Within SOGGA, C$_8$H$_{10}$N$_2$O$_6$ (P1) is found to have a mean electron effective mass of 5.64 m_e.
chalcopyrite LiInS$_2$ was studied in PBEsol, where its mean electron effective mass equals 0.29 m_e.
C$_6$H$_{10}$F$_6$N$_2$Si (P2/c) was studied in r2SCAN+D3(BJ), where its mean electron effective mass equals 2.43 m_e.
Within rMGGAC, AgBC4N4 (P-43m) is found to have a mean electron effective mass of 2.51 m_e.